With r²SCAN, we obtain for BaGaN in P4/nmm, no. 129 a net spin moment of 0.00 μ_B/atom. With r²SCAN, we obtain for Tl2WO3(TeO3) in P213 a net spin moment of 0.00 μ_B/atom. With r²SCAN, we obtain for CaNb2O4 in Pbcm a net spin moment of 0.00 μ_B/atom. Calculations on Zn2AuAlSe4 in I-42m with r²SCAN yield a net spin moment of 0.00 μ_B/atom. Calculations on Cu7Be6 in R-3m with r²SCAN yield a net spin moment of 0.00 μ_B/atom. Calculations on CrTi2VO5N in P1, no. 1 with r²SCAN yield a net spin moment of 0.00 μ_B/atom. With r²SCAN, we obtain for LiCu2Mn6Te9 in Pmmn, no. 59 a net spin moment of 0.00 μ_B/atom. With r2SCAN+U, we obtain for TiNbO2 in R-3m a net spin moment of 0.10 μ_B/atom. With r²SCAN, we obtain for KNaSi2 in I41/acd a net spin moment of 0.00 μ_B/atom. Calculations on TiMoC2 in I41/amd with GGA-PBEsol yield a net spin moment of 0.00 μ_B/atom. With r²SCAN, we obtain for MoTe in P6_3/m, no. 176 a net spin moment of 0.00 μ_B/atom. Calculations on CaRhSn2 in Cmcm, no. 63 with r²SCAN yield a net spin moment of 0.00 μ_B/atom.